Within rSCAN, monoclinic KRbLi₂ZrTe₄ in P2 (remark: doubtful: it includes the strain energy of another functional's geometry) is found to have an energy of mixing from Rb2Li2ZrTe4 and K2Li2ZrTe4 in the C222 structure of 0.242 meV/atom.